First-principles data

Crystal, Symmetry, Case, Functional, Result, measured
monoclinic Cd3PClI2, Pm, -, optB88-vdW, calculated band gap 1.07 eV, -
half-Heusler CdCuSb, -, -, DFT (r2SCAN), "density of states within about 0.2 eV of the Fermi level 0.279 states/eV per atom; mean Fermi velocity 8.360 10⁵ m/s; Drude plasma energy (mean over directions) 4.943 eV; resistivity times mean free path, ρλ (mean over directions) 17.76 10⁻¹⁶ Ω m²", -
gupeiite (triiron silicide), -, "-3.6% [110] uniaxial strain, lateral dimensions fixed", hybrid DFT (HSE06), net moment 1.98 μB/atom, "unstrained Fe3Si (D0_3, Fm-3m): saturation moment per atom 1.27 μB (6.5 K, bulk, prepared at 800 C)"
rock-salt GaTe, Fm-3m, -3% uniaxial strain along [111], optB88-vdW, calculated band gap 0.00 eV, unstrained GaTe (C2/m): band gap 1.66 eV (298 K)